CoSbSc [F-43m]; r²SCAN; average spin moment m_s per Co site including the moments it induces 0.86 μ_B